splitting of surface-bound OH into adsorbed hydrogen and oxygen atoms on Cu(111) by harmonic transition-state theory on optB88-vdW//rev-vdW-DF2 (remark: the same calculation in rev-vdW-DF2 missed its lab check on barriers) → log₁₀ of the forward rate constant kf (s⁻¹) at 200 °C -3.0, log₁₀ of the forward rate constant kf (s⁻¹) at 300 °C -0.2, log₁₀ of the forward rate constant kf (s⁻¹) at 400 °C 1.8, log10 of the reverse rate constant in s⁻¹ at 300 °C, per site at unit coverages 4.5
a-InGaZnO (In:Ga:Zn = 4:2:3), O atom (bonded to 3 In; 3.12 Å from the defect) at an O vacancy holding one H (charge +1; as H on metal; the missing O was bonded to 3 In; nearest metals In at 2.0 Å, In at 2.5 Å, Zn at 2.8 Å, In at 2.9 Å and In at 3.3 Å) by HSE06 on r²SCAN geometries (remark: such values missed their lab check; a learned potential made the glass; the sign means little, as η is near 1) → nuclear quadrupole coupling constant C_Q of ¹⁷O 3.48 MHz
Si(nPr)(OMe)3 adsorbed on bare TiN(100), coverage 0.56 per nm², intact by rev-vdW-DF2 (remark: the same calculation in r2SCAN+rVV10 missed its lab check) → electronic adsorption energy ΔE_ads, exothermic negative -1.92 eV
fluorinated monoclinic HfO2(-111), with 18.3 F per nm², ligand transfer F* + SiCl2(CH3)2 → Cl* + SiFCl(CH3)2, which hands Cl to a top Hf atom (originally bonded to 5 F and 3 O), 1.31 nm² cell by r²SCAN+rVV10 (remark: this method missed its lab check on barriers; a lower path may exist; includes a rearrangement after desorption; the starting site has a lower form; the surface is metastable, as it has a lower form) → effective activation energy Ea,eff (largest uphill climb from any state to a later one, desorption included) 1.38 eV
F adatom on clean β-Mo2N(001), coverage of 0.69 nm⁻² by rev-vdW-DF2 (remark: the surface is metastable, as it has a lower form; a bond of the surface opens) → minimum F-Mo distance between adsorbate F and surface Mo 1.92 Å
the aqueous cleavage of the Ge-O bond of GeCl(OH)2-OGeH3 (a cluster model of GeO2) by water, 3 further explicit waters, in pure water, associative path by PBE0-D3(BJ)/SMD//B3LYP-D4 (remark: this method missed its lab check) → Gibbs energy of activation at 25 °C taken as the largest increase from the reactants or any preceding minimum 30.5 kJ mol⁻¹, log₁₀(k_TST/s⁻¹) per bond (pure H₂O, 25 °C) 7.4
thermal Ru ALD (precursor: Ru(DMPD)2, reactant gas: H2O, substrate: Ru(0001)), doses: 10 Pa for 2 s then 100 Pa for 10 s, with 5 s purges, dmpd: 2,4-dimethylpentadienyl by a mean-field microkinetic model on r²SCAN+rVV10//rev-vdW-DF2 (worse than guessing on published processes) (remark: this model missed its lab check; the model has no sink for the precursor's carbon, so any that stays limits growth; self-limited growth, with solid C favoured) → net Ru gain per ALD cycle at a substrate temperature of 300 °C 0.95 atoms/nm²
wurtzite AlN with Mg on 12.5% of the cation sites and Hf on 12.5% of the cation sites, with the dopants filling adjacent basal planes in turn, stress-free, Al36Mg6Hf6N48 cell, single domain by r²SCAN+rVV10 (remark: not checked against measurements) → C11 338 GPa, C12 122 GPa, C13 113 GPa, C33 321 GPa, C44 80 GPa
an adlayer of N(CH3)2 on Si-terminated TiSi(210) (axes b < c < a), 0.97 nm² cell by RPBE//rev-vdW-DF2 (remark: not checked against measurements; the surface itself rearranges; a forced packing, past saturation) → E_f/adsorbate (mean) at 7.2 per nm², gas references CH4, NH3 and H2 3.89 eV
amorphous In-Ga-Zn oxide (In:Ga:Zn = 1:3:2), O atom (bonded to 1 In, 1 Ga and 2 Zn; to 1 In, 1 Ga and 1 Zn without the defect; 2.80 Å from the defect) at interstitial H (charge -1; as H on metal; nearest metals Zn at 1.6 Å, Ga at 1.8 Å, Zn at 2.8 Å, Zn at 2.9 Å and Ga at 2.9 Å) by DFT (r2SCAN) (remark: not checked against measurements; a learned potential made the glass; usually not the lowest form at this charge; without the cell's charged background, about 0.2 eV higher per unit of positive charge; with the core hole its sign may differ) → initial-state oxygen 1s core-electron binding energy minus its mean value in the film without defects -0.06 eV, initial-state O 1s core-level shift (CLS) from the same atom's binding energy in the pristine structure 0.06 eV
non-crystalline InGaZnO4 formed by cooling at 270 kelvin per picosecond, O atom (bonded to 2 In and 1 Ga at 1.84 to 2.13 Å), no defects, quench #8 by HSE06 on r²SCAN geometries (remark: such values missed their lab check; a learned potential made the glass) → nuclear quadrupole coupling constant C_Q of ¹⁷O 5.34 MHz
wurtzite AlN in P63mc, N on Al's site, charge -2, spin 1, about Cs symmetry, nucleus: Al with 4 N at 1.86 to 1.92 Å, 2.89 Å from the atom with the most spin by PBEsol on HSE06 geometries (remark: the isotropic part lacks core polarization) → a_iso(²⁷Al) 38.0 MHz, ²⁷Al anisotropic hyperfine constant b (A∥ = a + 2b) 3.56 MHz
amorphous In-Ga-Zn oxide (In:Ga:Zn = 1:2:1), O atom (bonded to 2 In, 1 Ga and 1 Zn at 1.86 to 2.26 Å), defect-free, quenched sample 1 by DFT (r2SCAN) (remark: such values missed their lab check; a learned potential made the glass) → nuclear quadrupole coupling constant C_Q of ¹⁷O -1.71 MHz, asymmetry ηQ of the quadrupole coupling tensor 0.88
iPrOH adsorbed on Mo(110), with half a layer of O in threefold hollows (2×1), non-dissociative adsorption, θ = 0.89 nm⁻² by rev-vdW-DF2 (remark: not checked against measurements) → electronic adsorption energy ΔE_ads, exothermic negative -1.04 eV
gas-phase reaction Sb(NEt2)3 → Sb(NHEt)(NEt2)2 + C2H4 by PBE0-D3(BJ) (remark: not checked against measurements) → ΔrH(298 K) 89.3 kJ mol⁻¹, reaction entropy at 298 K and 1 bar 172 J/(mol K)
slab model of the tetragonal HfO2 (101) surface (P42/nmc, free-standing, 6 cation layers), indexed on a 3.6 × 3.6 × 5.2 Å cell, bare, doped with 1 Ce for Hf per 45 Å² cell, dopants in the middle layers by PBEsol on r²SCAN+rVV10 geometries (remark: not checked against measurements) → solution energy (taking up fluorite CeO2 and giving off monoclinic HfO2) 0.320 eV per Ce, magnitude of the change in the vacuum-level step ΔE_vac due to doping 0.01 eV